Calculated properties

According to PBEsol ΔSCF on r2SCAN+rVV10 geometries, a C atom (in C7H11Ru; bonded to 3 C and Ru; one of 2 alike) of the adsorbed product of the step O-H* + Ru(EtCp)(dmpd) → O-Ru(dmpd)* + EtCpH (dmpd = 2,4-dimethylpentadienyl) on α-cristobalite SiO2(101) surface with 4.9 single silanol groups per nm² (adsorption density 0.61 nm⁻²) (remark: not checked against measurements; the product may have lower forms) has a core-level C 1s binding-energy shift (relative to C bonded to 3 C and Ru in gaseous Ru(EtCp)(dmpd), 1.42, 1.43, 1.50 and 2.23 Å from its heavy neighbours) of 0.46 eV.